First-principles data

monoclinic BaAu2Al2 (space group C2/c) by r2SCAN -> bare conduction-electron plasma energy Ep 3.19 eV, lowest unscreened intraband plasma energy over electric-field directions 2.81 eV, lowest plasmon energy 8.59 eV, localized surface plasmon resonance quality factor −ε1/ε2 at 633 nm 0.19, opaque-surface solar absorptance α_sol 43 %, visible light transmission (VLT) through a 10 nm film 32 %
monoclinic SrIrZn3 (space group C2/m) by r2SCAN -> bare conduction-electron plasma energy Ep 3.71 eV, lowest unscreened intraband plasma energy over electric-field directions 2.05 eV, lowest plasmon energy 12.09 eV, localized surface plasmon resonance quality factor −ε1/ε2 at 633 nm 0.14, opaque-surface solar absorptance α_sol 43 %, visible light transmission (VLT) through a 10 nm film 32 %
tetragonal YRh2IrC (space group P4/mmm) by r2SCAN -> bare conduction-electron plasma energy Ep 1.86 eV, lowest unscreened intraband plasma energy over electric-field directions 1.81 eV, lowest plasmon energy 13.36 eV, opaque-surface solar absorptance α_sol 49 %, visible light transmission (VLT) through a 10 nm film 20 %, hyperbolic bandwidth 0.00 eV
La3PTe2 (space group Immm) by r²SCAN+rVV10 -> bare conduction-electron plasma energy Ep 3.90 eV, lowest unscreened intraband plasma energy over electric-field directions 2.91 eV, lowest plasmon energy 1.53 eV, spectral width of the transmission window above the plasmon 0.00 eV, opaque-surface solar absorptance α_sol 61 %, visible light transmission (VLT) through a 10 nm film 71 %
tetragonal LuCo2Ge2 (space group I4/mmm) by r2SCAN -> bare conduction-electron plasma energy Ep 3.19 eV, lowest plasmon energy 17.55 eV, localized surface plasmon resonance quality factor −ε1/ε2 at 633 nm 0.03, opaque-surface solar absorptance α_sol 46 %, visible light transmission (VLT) through a 10 nm film 36 %, hyperbolic bandwidth 0.00 eV
monoclinic Sc2Pd2Ga (space group C2/c) by r2SCAN -> bare conduction-electron plasma energy Ep 2.61 eV, lowest unscreened intraband plasma energy over electric-field directions 2.36 eV, lowest plasmon energy 12.52 eV, localized surface plasmon resonance quality factor −ε1/ε2 at 633 nm 0.34, opaque-surface solar absorptance α_sol 41 %, visible light transmission (VLT) through a 10 nm film 35 %
tetragonal BiSc4Te3 (space group I4/mmm) by r²SCAN+rVV10 -> bare conduction-electron plasma energy Ep 4.17 eV, lowest unscreened intraband plasma energy over electric-field directions 3.40 eV, lowest plasmon energy 16.75 eV, opaque-surface solar absorptance α_sol 57 %, visible light transmission (VLT) through a 10 nm film 52 %, hyperbolic bandwidth 0.00 eV
orthorhombic LaAuAl4 (space group Cmcm) by r2SCAN -> bare conduction-electron plasma energy Ep 4.05 eV, lowest unscreened intraband plasma energy over electric-field directions 3.79 eV, lowest plasmon energy 13.93 eV, localized surface plasmon resonance quality factor −ε1/ε2 at 633 nm 0.15, opaque-surface solar absorptance α_sol 36 %, visible light transmission (VLT) through a 10 nm film 17 %